Computed values

KLi2As (#194) / r²SCAN / enthalpy of formation: -0.7 eV atom⁻¹
Li2Al3TaO8 (#166) / r²SCAN / enthalpy of formation: -3.0 eV atom⁻¹